amorphous InGaZnO$_4$ (a-InGaZnO$_4$), O atom (bonded to 2 In and 2 Zn; 2.82 Å from the defect) at an O vacancy (charge 0; the missing O was bonded to 3 In and 1 Ga; nearest metals Ga at 1.4 Å, In at 1.9 Å, In at 2.2 Å, In at 2.6 Å and Ga at 3.4 Å) by LAK on r²SCAN geometries (remark: such values missed their lab check; a learned potential made the glass) → electric quadrupole coupling constant C_Q of the O-17 nucleus 3.16 MHz